Simulation summary

ScCu5Al7 [Imm2] by r²SCAN -> E_f -0.35 eV per atom
Bi2Y2Ba2S [I4/mmm] by r²SCAN+rVV10 -> 5p-projected electron count per Ba site in the occupied bands 6.0, band center ε_5p − EF of occupied Ba states -14.82 eV, 4d-projected electron count per Y site in the occupied bands 2.2, 6s-projected electron count per Bi site in the occupied bands 1.7, band center ε_6s − EF of occupied Bi states -11.17 eV, 6p-projected electron count per Bi site in the occupied bands 4.4
SrAu2Al2 [I4/mmm] by r²SCAN -> Re(ε) at 633 nm -14, imaginary dielectric function ε2(633 nm) 10
Ni4PtAl [C2/m] by r²SCAN -> magnetic moment 0.39 μB per atom
Sr2MnTe2F2 [P-4m2] by r²SCAN -> shear modulus μ 24.4 GPa, Young's modulus E 62.6 GPa, Poisson coefficient 0.28, density ρ 5.05 g cm⁻³, incompressibility K 47.1 GPa, universal anisotropy 0.43
SnCd2GeAs4 [I-42m] by r²SCAN+rVV10 -> Pugh's ductility index (B/G) 2.34, longitudinal elastic wave velocity (vl) 4.10 km/s, transverse sound velocity 2.14 km/s, average sound speed v_avg 2.39 km/s, T_Debye 239 K, lower limit of lattice thermal conductivity 0.53 W/m·K
Co3Mn3V2O16 [P1] by r²SCAN+U -> me* (20° from [001]) 16 m₀, electron effective mass in a direction tilted 8 degrees from the a axis 28 m₀, me* at 21° from the (010) plane normal 48 m₀
GaAg2Se3 [Cc] by r²SCAN+rVV10 -> E_f -0.31 eV per atom
HfSrS3 [Pmc2_1] by r²SCAN -> 5d-projected electron count per Hf site in the occupied bands 2.7, 3p-projected electron count per S site in the occupied bands 4.9, S 3p-band center vs. VBM (occupied states) -2.27 eV
AlGa12Y4 [Im-3m] by r²SCAN -> free-carrier plasma energy without interband screening 4.78 eV, energy of the lowest plasmon mode 14.13 eV, plasmonic figure of merit −ε′/ε″ at 633 nm 0.53, absorptance averaged over the solar spectrum in the opaque limit 28 %, T_vis of a 10 nm film 14 %, interband ε2 averaged over 800–2500 nm 59
Sr3CrSbO7 [I4mm] by r²SCAN -> average spin moment ms per Cr site including the moments it induces 2.93 μ_B
Cu2CeLaGe2 [P-3m1] by r²SCAN -> E_f -0.72 eV per atom